Computed values

4H-silicon carbide, (Oᵢ–P_{Si}) defect complex, 4H polytype, charge -1, Cs symmetry, atom: the defect's O, with 1 P and 3 Si as neighbours; r2SCAN meta-GGA; largest eigenvalue of the on-site force-constant matrix (all other atoms held fixed): 25.2 eV/Å²; self-force constant along the middle principal axis with the rest of the lattice frozen: 22.4 eV/Å²; on-site force constant along the softest direction (all other atoms fixed): 21.9 eV/Å²
HfO2 in Pca21, C on O's site next to Sr on Hf's site, charge -2, at a 4-fold site of O, C1 symmetry, atom: the defect's C, with 1 O, 3 Hf and 1 Sr as neighbours; r2SCAN meta-GGA; largest eigenvalue of the on-site force-constant matrix (all other atoms held fixed): 32.7 eV/Å²; self-force constant along the middle principal axis with the rest of the lattice frozen: 14.4 eV/Å²; on-site force constant along the softest direction (all other atoms fixed): 11.7 eV/Å²
GaAs (gallium(III) arsenide), (Hᵢ–O_{As}) defect complex, charge 0, C3v symmetry, atom: the defect's O, with 3 Ga and 1 H as neighbours; r2SCAN meta-GGA (remark: the cell may be too small); largest eigenvalue of the on-site force-constant matrix (all other atoms held fixed): 9.57 eV/Å²; self-force constant along the middle principal axis with the rest of the lattice frozen: 9.55 eV/Å²; on-site force constant along the softest direction (all other atoms fixed): 4.60 eV/Å²